Calculated properties

WMo2O8, neutral W-on-Mo antisite in a sheet, 33-atom cell, from the pure elements by DFT-HSE06 (remark: doubtful: it includes the strain energy of another functional's geometry) → formation energy -0.19 eV
elpasolite K2LiAlH6, neutral point defect V_{K}, 40-atom cell, from the pure elements by rSCAN (remark: doubtful: it includes the strain energy of another functional's geometry) → formation energy 3.52 eV
PdNb2S6 (space group C2/m), neutral point defect V_{S} (site 1 of 3), 27-atom cell, from the pure elements by DFT-r2SCAN (remark: doubtful: it includes the strain energy of another functional's geometry) → formation energy 2.35 eV
Ta3Mo (space group P-1), neutral point defect V_{Ta} (site 3 of 3), 32-atom cell, Ta-rich by DFT-HSE06 (remark: doubtful: it includes the strain energy of another functional's geometry) → formation energy 3.45 eV
β-cobalt(II) sulfate, neutral point defect V_{S}, 48-atom cell, from the pure elements by r²SCAN+rVV10 (remark: not the ground state; doubtful: it includes the strain energy of another functional's geometry) → formation energy 8.65 eV
Tl2Au4S3 (space group Pmmn), neutral point defect S_{i}, 36-atom cell, from the pure elements by DFT-PBEsol → formation energy 0.83 eV
WNi14Ga (space group P4/mmm), neutral point defect V_{Ni} (site 3 of 5), 32-atom cell, from the pure elements by DFT-r2SCAN → formation energy 1.82 eV
W3Mo2S10, neutral point defect W_{Mo} (site 1 of 2) in a sheet, 30-atom cell, from the pure elements by DFT-r2SCAN → formation energy 0.22 eV
SnGe11Si4 (space group P1), neutral point defect V_{Ge} (site 11 of 11), 32-atom cell, from the pure elements by WC (remark: doubtful: it includes the strain energy of another functional's geometry) → formation energy 2.39 eV
GaAlAs2 (space group P3m1), neutral Al vacancy (site 3 of 3), 36-atom cell, from the pure elements by LAK (remark: doubtful: it includes the strain energy of another functional's geometry) → formation energy 4.38 eV
CdHgSeTe (space group P3m1), neutral point defect Cd_{Hg} (next to 4 Te), 48-atom cell, from the pure elements by DFT (LDA) (remark: doubtful: it includes the strain energy of another functional's geometry) → formation energy -0.35 eV
Ga2AlAs2Sb (space group Pm), neutral point defect V_{As} (site 2 of 4), 24-atom cell, from the pure elements by PET-OMat-S (machine-learned potential) → formation energy 3.32 eV